{"formula": "Cr₂Co₂SiGe", "sg": "P3̄m1", "case": "4 + 4 superlattice", "xc": "DFT (PBEsol)", "crystallographic density D_x [g cm⁻³]": 7.801, "average nearest-neighbor distance [Å]": 2.361, "length of lattice vector a [Å]": 4.003, "c [Å]": 19.79, "mean interatomic distance between germanium and its 11 nearest neighbouring atoms [Å]": 2.529, "mean interatomic distance between silicon and its 11 nearest neighbouring atoms [Å]": 2.492}
{"formula": "ZrSnGe₂O₈", "sg": "Cmmm", "case": "2 + 2 superlattice", "xc": "HSE06 hybrid DFT", "crystallographic density D_x [g cm⁻³]": 6.164, "average nearest-neighbor distance [Å]": 1.924, "length of lattice vector a [Å]": 6.472, "lattice constant b [Å]": 6.604, "c [Å]": 12.18, "mean interatomic distance between tin and its 6 nearest neighbouring atoms [Å]": 2.050}
{"formula": "GdErB3C2", "sg": "Pmmm", "case": "2 + 2 superlattice", "xc": "DFT (PBEsol)", "crystallographic density D_x [g cm⁻³]": 7.633, "average nearest-neighbor distance [Å]": 1.768, "length of lattice vector a [Å]": 3.355, "lattice constant b [Å]": 3.626, "c [Å]": 13.63, "mean interatomic distance between gadolinium and its 10 nearest neighbouring atoms [Å]": 2.631}
{"formula": "Pt₂Co", "sg": "I4/mmm", "xc": "DFT (PBEsol)", "crystallographic density D_x [g cm⁻³]": 18.23, "average nearest-neighbor distance [Å]": 2.596, "length of lattice vector a [Å]": 2.700, "c [Å]": 11.22, "mean interatomic distance between cobalt and its 12 nearest neighbouring atoms [Å]": 2.631}
{"formula": "WPt2Co", "sg": "Ama2", "xc": "r2SCAN meta-GGA", "crystallographic density D_x [g cm⁻³]": 18.42, "average nearest-neighbor distance [Å]": 2.615, "length of lattice vector a [Å]": 4.455, "lattice constant b [Å]": 9.377, "c [Å]": 5.463, "mean interatomic distance between platinum and its 12 nearest neighbouring atoms [Å]": 2.733}
{"formula": "La₂CoNi", "sg": "P6̄m2", "case": "4 + 4 superlattice", "xc": "DFT (PBEsol)", "crystallographic density D_x [g cm⁻³]": 7.561, "average nearest-neighbor distance [Å]": 2.626, "length of lattice vector a [Å]": 4.587, "c [Å]": 19.07, "mean interatomic distance between cobalt and its 2 nearest neighbouring atoms [Å]": 2.338, "mean interatomic distance between nickel and its 2 nearest neighbouring atoms [Å]": 2.429}
{"formula": "LaAuCuSn₂", "sg": "P4/nmm", "xc": "DFT (PBEsol)", "remark": "doubtful", "crystallographic density D_x [g cm⁻³]": 9.558}
{"formula": "Sr₂Ag₂Pd₂ZnGe₃", "sg": "P4̄m2", "case": "1 + 1 superlattice", "xc": "r2SCAN meta-GGA", "crystallographic density D_x [g cm⁻³]": 7.149, "average nearest-neighbor distance [Å]": 2.703, "length of lattice vector a [Å]": 4.473, "c [Å]": 10.30, "mean interatomic distance between palladium and its 4 nearest neighbouring atoms [Å]": 2.511, "mean interatomic distance between silver and its 4 nearest neighbouring atoms [Å]": 2.696}
{"formula": "TaIr", "sg": "P4/mmm", "xc": "r2SCAN meta-GGA", "crystallographic density D_x [g cm⁻³]": 19.49, "average nearest-neighbor distance [Å]": 2.800, "length of lattice vector a [Å]": 2.872, "c [Å]": 3.854, "mean interatomic distance between tantalum and its 12 nearest neighbouring atoms [Å]": 2.824}
{"formula": "PdTeSe", "sg": "P3m1", "case": "3 + 3 superlattice", "xc": "r2SCAN+D3(BJ)", "crystallographic density D_x [g cm⁻³]": 7.892, "average nearest-neighbor distance [Å]": 2.616, "length of lattice vector a [Å]": 3.909, "c [Å]": 14.93, "mean interatomic distance between tellurium and its 3 nearest neighbouring atoms [Å]": 2.667, "mean interatomic distance between selenium and its 3 nearest neighbouring atoms [Å]": 2.572}
{"formula": "Cr₄CoRh", "sg": "Pmma", "case": "2 + 2 superlattice", "xc": "r2SCAN meta-GGA", "remark": "doubtful: the cells may be in different spin or electronic states, so their differences needn't come from the stated change", "crystallographic density D_x [g cm⁻³]": 8.616, "mean interatomic distance between cobalt and its 16 nearest neighbouring atoms [Å]": 2.750}
{"formula": "TiSiO4", "sg": "I41md", "xc": "r2SCAN meta-GGA", "crystallographic density D_x [g cm⁻³]": 4.254, "average nearest-neighbor distance [Å]": 1.788, "length of lattice vector a [Å]": 6.183, "c [Å]": 5.715, "mean interatomic distance between titanium and its 6 nearest neighbouring atoms [Å]": 1.943}
{"formula": "Sr₂MgZnN", "sg": "P4/mmm", "xc": "r2SCAN meta-GGA", "crystallographic density D_x [g cm⁻³]": 3.853, "average nearest-neighbor distance [Å]": 2.588, "length of lattice vector a [Å]": 5.364, "c [Å]": 4.178, "mean interatomic distance between strontium and its 2 nearest neighbouring atoms [Å]": 2.682}
{"formula": "Pb₂Sn₂TeSSe₂", "sg": "Cm", "case": "1 + 1 superlattice", "xc": "r2SCAN+rVV10", "crystallographic density D_x [g cm⁻³]": 7.007, "average nearest-neighbor distance [Å]": 2.763, "length of lattice vector a [Å]": 14.90, "lattice constant b [Å]": 4.288, "c [Å]": 8.891, "β (conventional cell) [deg]": 126.0}
{"formula": "ScInAl₂Sb₄", "sg": "P3m1", "case": "2 + 2 superlattice", "xc": "r2SCAN meta-GGA", "crystallographic density D_x [g cm⁻³]": 5.005, "average nearest-neighbor distance [Å]": 2.707, "length of lattice vector a [Å]": 4.302, "c [Å]": 29.01, "mean interatomic distance between scandium and its 6 nearest neighbouring atoms [Å]": 3.034, "mean interatomic distance between indium and its 6 nearest neighbouring atoms [Å]": 3.084}
{"formula": "HfZrFe₇", "sg": "Cm", "case": "1 + 1 superlattice", "xc": "DFT (PBEsol)", "crystallographic density D_x [g cm⁻³]": 9.335, "average nearest-neighbor distance [Å]": 2.493, "length of lattice vector a [Å]": 4.758, "lattice constant b [Å]": 8.245, "c [Å]": 6.198, "β (conventional cell) [deg]": 104.8}
{"formula": "MnCdSe₂", "sg": "P6̄m2", "case": "4 + 4 superlattice", "xc": "DFT (PBEsol)", "remark": "not the ground state", "crystallographic density D_x [g cm⁻³]": 6.690, "average nearest-neighbor distance [Å]": 2.695, "length of lattice vector a [Å]": 3.883, "c [Å]": 24.74, "mean interatomic distance between cadmium and its 6 nearest neighbouring atoms [Å]": 2.817, "mean interatomic distance between manganese and its 6 nearest neighbouring atoms [Å]": 2.636}
{"formula": "Cu₁₀InPb", "sg": "Pmmm", "xc": "r2SCAN meta-GGA", "crystallographic density D_x [g cm⁻³]": 9.867, "average nearest-neighbor distance [Å]": 2.556, "length of lattice vector a [Å]": 3.878, "lattice constant b [Å]": 3.902, "c [Å]": 10.65, "mean interatomic distance between copper and its 12 nearest neighbouring atoms [Å]": 2.665}
{"formula": "SnGeSi2C2", "sg": "I-4m2", "case": "1 + 1 superlattice", "xc": "r2SCAN meta-GGA", "crystallographic density D_x [g cm⁻³]": 4.683, "average nearest-neighbor distance [Å]": 2.103, "length of lattice vector a [Å]": 3.102, "c [Å]": 20.01, "mean interatomic distance between germanium and its 4 nearest neighbouring atoms [Å]": 1.958, "mean interatomic distance between tin and its 4 nearest neighbouring atoms [Å]": 3.102}
{"formula": "Zr₂SnPt", "sg": "C2/m", "case": "4 + 4 superlattice", "xc": "DFT (PBEsol)", "crystallographic density D_x [g cm⁻³]": 9.975, "average nearest-neighbor distance [Å]": 2.770, "length of lattice vector a [Å]": 10.54, "lattice constant b [Å]": 3.768, "c [Å]": 16.65, "β (conventional cell) [deg]": 91.61}
{"formula": "rocksalt CaO", "sg": "Fm3̄m", "xc": "r2SCAN meta-GGA", "crystallographic density D_x [g cm⁻³]": 3.349, "average nearest-neighbor distance [Å]": 2.405, "length of lattice vector a [Å]": 4.809, "mean interatomic distance between calcium and its 6 nearest neighbouring atoms [Å]": 2.405, "measured": "density 3.34 g/cm³ (cubic, 298 K), a = 4.811 Å (cubic)"}
{"formula": "MgZnSn₂Sb₄", "sg": "I4̄", "case": "3 + 3 superlattice", "xc": "HSE06 hybrid DFT", "crystallographic density D_x [g cm⁻³]": 5.096, "average nearest-neighbor distance [Å]": 2.752, "length of lattice vector a [Å]": 6.438, "c [Å]": 38.40, "mean interatomic distance between zinc and its 4 nearest neighbouring atoms [Å]": 2.688, "mean interatomic distance between magnesium and its 4 nearest neighbouring atoms [Å]": 2.798}
{"formula": "Zr₄Ta₂BiSb", "sg": "P4/mmm", "case": "1 + 1 superlattice", "xc": "r2SCAN meta-GGA", "crystallographic density D_x [g cm⁻³]": 10.22, "average nearest-neighbor distance [Å]": 3.037, "length of lattice vector a [Å]": 3.665, "c [Å]": 12.79, "mean interatomic distance between antimony and its 10 nearest neighbouring atoms [Å]": 3.060, "mean interatomic distance between bismuth and its 10 nearest neighbouring atoms [Å]": 3.117}
{"formula": "Ti₂ON", "sg": "P6̄2m", "case": "1 + 1 superlattice", "xc": "r2SCAN meta-GGA", "crystallographic density D_x [g cm⁻³]": 5.004, "average nearest-neighbor distance [Å]": 2.005, "length of lattice vector a [Å]": 5.046, "c [Å]": 5.677, "mean interatomic distance between oxygen and its 5 nearest neighbouring atoms [Å]": 2.118, "mean interatomic distance between nitrogen and its 5 nearest neighbouring atoms [Å]": 2.043}